gas-phase dissociative electron attachment e⁻ + CoH(chd) → Co(chd)⁻ + H, chd: 1,3-cyclohexadiene; CCSD(T)//ωB97X-D3(BJ) (remark: not checked against measurements; spin-contaminated; a ground state's spin is unsure); thermochemical threshold energy at 0 K 2.57 eV
the gas-phase dissociative ionization e⁻ + TeCl(NiPr2) → Te(NiPr2)⁺ + Cl + 2 e⁻; r²SCAN-D4//ωB97X-D3(BJ) (remark: not checked against measurements; a ground state's spin is unsure); thermochemical threshold energy at 0 K 9.77 eV
the gas-phase dissociative ionization e⁻ + Sc(NMe2)2(OH) → Sc(NMe2)2 + OH⁺ + 2 e⁻; B2GP-PLYP-D3(BJ)//ωB97X-D3(BJ) (remark: not checked against measurements); thermochemical threshold energy at 0 K 18.52 eV
gas-phase dissociative ionization e⁻ + MoCpH(CO) → MoH(CO) + Cp⁺ + 2 e⁻; CCSD(T)//ωB97X-D3(BJ) (remark: not checked against measurements; a large triples correction); thermochemical threshold energy at 0 K 12.64 eV